Calculated properties

formula; space group; system; functional; remark; result
BaMg₂O₇Si₂; No. 15; +4.5% (001) biaxial strain; hybrid DFT (HSE06); doubtful; lowest optical phonon at the zone centre (negative if imaginary) 44.92 cm⁻¹
CoNi₄PtW₆; No. 38; (100) in-plane biaxial strain of -4.5%, no out-of-plane cell relaxation; r2SCAN+SOC; -; density of states within about 0.4 eV of the Fermi level 0.693 states/eV per atom